Calculated properties

With DFT (r2SCAN), we obtain for ScNbPd2Sn2 [I-42d] a magnetization M of 0.0 μB per atom.

With DFT (r2SCAN), we obtain for Al2Mn2Ca [I4/mmm] a magnetization M of 0.0 μB per atom.